We ran PBEsol on BeZn3Te3S (R3m, #160) and found that its computed direct gap E_g,dir is 1.396 eV.